Compound, Symmetry, System, Method, Result, experiment
MnWO4, No. 13, -, HSE06, "theoretical smallest direct band-gap energy E_g,dir 3.63 eV; ρ 7.23 g/cc; E_compound − E_competing phases -82 meV per atom", "density = 7.228 g/cm³ (wolframite, 298 K, X-ray diffraction)"
SrCo2(AsO4)2, P-1, -, r²SCAN+U, G 36 GPa; Young modulus 92 GPa, -
α-MgAgSb, -, "temperature: 900, bands: hse06, carriers: holes, doping: 19", phonons at Γ and the response to a field (r²SCAN+rVV10), static dielectric constant used in AMSET 30.4; ħω_po 24 meV, -
LiAlW4Si7N16, No. 160, -, r2SCAN, volume per atom 10.8 Å^3/atom, -